## Zr2TiIr2In3 (Amm2)
DFT-HSE06 results
volume: 19.2 Å³/atom

## Hf2NbMo3 (R-3m)
DFT-PBEsol results
density of states within about 0.2 eV of the Fermi level: 0.579 states/eV per atom
shear modulus (Hill average): 70.01 GPa
Young's modulus (Hill average): 187.7 GPa
elastic constant C11: 299.2 GPa
elastic constant C12: 154.4 GPa
elastic constant C13: 140.7 GPa

## ordered ZnGeP1.5Sb0.5 (C2), ε_[010] = -2.4%, uniaxial
DFT-PBEsol results
remark: without LO-TO splitting
top optical phonon: 368 cm-1

## CsOsF6 (R-3m)
RS-DDH results
calculated band gap: 6.48 eV

## Na3TeO3F3 (R3), at 6 gigapascals
RS-DDH results
calculated smallest direct gap: 7.184 eV

## ordered Ni3Te1.5Se0.5 (R3)
DFT-r2SCAN results
remark: without LO-TO splitting
top optical phonon: 265 cm-1

## RbAgNa2SeS (Imm2)
DFT-PBEsol results
mean electron mass: 0.12 m_e

## Ti4AuInN2 (P-6m2)
PET-OMat-S (machine-learned potential) results
shear modulus (Hill average): 79.98 GPa
Young's modulus (Hill average): 202.8 GPa
elastic constant C11: 248.6 GPa
elastic constant C12: 77.84 GPa
elastic constant C13: 99.93 GPa
elastic constant C33: 260.3 GPa

## Zr8Pt2AgAu (I4/mmm), (100) plane strained biaxially by -2.4%
MACE-MPA-0 (machine-learned potential) results
volume: 20.0 Å³/atom

## CaZnAsN (P4/nmm)
DFT-r2SCAN results
volume: 17.2 Å³/atom

## MgMoPd6 (P4/mmm)
PET-OMAD-S (machine-learned potential) results
volume: 14.7 Å³/atom

## Fe2Co3Si (P-3m1)
DFT-HSE06 results
elastic constant C13: 105.8 GPa
elastic constant C33: 404.1 GPa
elastic constant C44: 108.0 GPa
largest spin moment on one atom: 3.321 μB
Poisson's ratio (Hill average): 0.253
longitudinal speed of sound in a polycrystal: 6.881 km/s